DFT results

With TM, we obtain for Rb2AgNbO4 (I-42m, tetragonal) an average volume per atom of 20.3 Å³/atom.